DFT results

- orthorhombic TaNbNiAl5 (space group Pmm2): r²SCAN energy of formation -0.35 eV/atom
- orthorhombic Cd3SnSe3Te (space group Amm2): r²SCAN+rVV10 (remark: doubtful: it includes the strain energy of another functional's geometry) energy of formation -0.52 eV/atom
- monoclinic SrBiO3 (space group C2/m): SevenNet-l3i5 (machine-learned potential) energy of formation -1.82 eV/atom
- W2S2SeTe, 2D sheet: PET-OMAD-S (machine-learned potential) energy of formation -0.59 eV/atom
- rhombohedral Fe6Si (space group R-3m), FM: rSCAN (remark: doubtful: it includes the strain energy of another functional's geometry) energy of formation -0.14 eV/atom
- tetragonal Sc4BP2 (space group I4/mmm): SCAN+rVV10 energy of formation -0.92 eV/atom
- monoclinic CoMnS3 (space group P2_1/m): PET-OMat-S (machine-learned potential) energy of formation -0.51 eV/atom
- cubic Co3Sb (space group Pm-3m): RPA@r²SCAN energy of formation 0.12 eV/atom
- tetragonal BaPtZnGa2 (space group I-4m2): PBEsol energy of formation -0.51 eV/atom
- Pd5Sn2 (space group P4/mmm): MACE-MPA-0 (machine-learned potential) energy of formation -0.48 eV/atom
- tetragonal SrPtSn2Ge (space group I4mm): optB88-vdW (remark: doubtful: it includes the strain energy of another functional's geometry) energy of formation -0.63 eV/atom
- orthorhombic NbIr2Ni (space group Cmcm): MACE-MPA-0 (machine-learned potential) energy of formation -0.47 eV/atom
- orthorhombic SrZnSi (space group Pnma): MACE-MPA-0 (machine-learned potential) energy of formation -0.38 eV/atom
- orthorhombic CoNiCu3 (space group Fmm2), ordered variant in Fmm2: r²SCAN energy of formation 0.04 eV/atom
- orthorhombic La3FeAl2O9 (space group Cmmm): AM05 (remark: doubtful: it includes the strain energy of another functional's geometry) energy of formation -3.04 eV/atom
- Ti2Co3Ir (space group R-3m): PBEsol energy of formation -0.42 eV/atom
- rhombohedral NbGaO2 (space group R-3m): PBEsol energy of formation -1.81 eV/atom
- Fe2Co2Al (space group R-3m): PBEsol energy of formation -0.24 eV/atom
- tetragonal Ni4PtAl5 (space group P4/mmm): SCAN (remark: doubtful: it includes the strain energy of another functional's geometry) energy of formation -0.87 eV/atom
- trigonal Ta3MoN2 (space group P-3m1), P-3m1 ordered phase, 12% dissimilar pairs: GAM (remark: doubtful: it includes the strain energy of another functional's geometry) energy of formation -0.17 eV/atom
- triclinic Li2CdSiTe4 (space group P1): r²SCAN (remark: doubtful: it includes the strain energy of another functional's geometry) energy of formation -0.57 eV/atom
- HfMnGaC (space group P-6m2): r²SCAN (remark: doubtful: it includes the strain energy of another functional's geometry) energy of formation -0.38 eV/atom
- orthorhombic NaTbO2 (space group Imma): PBEsol energy of formation -2.75 eV/atom
- orthorhombic CeFeSi2 (space group Cmcm): r²SCAN energy of formation -0.49 eV/atom